Task: estimate the PET-OMat-S (machine-learned potential) result for Cr2Ru5Ir in I4/mmm (remark: not the ground state; doubtful: the cell and its end members may not have kept one structure).
Answer: mixing energy relative to CrIr3 and CrRu3 in the Pm-3m structure -15.48 meV per atom